First-principles data

Formula	Symmetry	System	Functional	Remark	Ionization potential [eV]	observed
zinc-blende AlN	-	(110) surface plane, 9.3-Å-thick slab	WC	-	5.73	AlN (P63mc): ionisation energy 9.5 eV (air-exposed epitaxial film, unchanged after sputter and anneal, synchrotron ARUPS)
ordered LiCl0.5Br0.5	P4/mmm	(110) surface plane, 21.4-Å-thick slab	GGA-PBE	-	6.86	-
hexagonal InN	-	(10-10) surface plane, 12.2-Å-thick slab	DFT-LDA	-	5.46	-
Cd2ZnMg3Te6	Cm	(010) surface plane, 6.8-Å-thick slab	HSE06@PBE	-	5.86	-
α-Ga2O3	R-3c	(0001) surface, 9.0 Å film	revPBE	-	6.77	-
HfSSe	P3m1	atomically thin sheet, 5-layer stack	vdW-DF-cx	doubtful	5.21	-
In2MoO6	P42/mnm	(001) surface, 9.6 Å film	GGA-PBE	-	4.84	-
Al2Ge2O7	C2/c	(001) surface plane, 13.7-Å-thick slab	r²SCAN+rVV10	-	8.31	-
tetragonal HfO2	-	(100) surface plane, 5.3-Å-thick slab	revPBE	-	4.51	-
wurtzite CdSe	-	(10-10) surface plane, 18.7-Å-thick slab	MS2	-	5.82	CdSe (wurtzite, P63mc): ionisation energy 6.5 eV
ordered Si0.5Ge0.5O2	Cmmm	(010) surface plane, 6.2-Å-thick slab	GGA-PBEsol	-	8.01	-
Sb4Se3Te3	C2/m	sheet, 1 layer	SCAN	-	5.23	-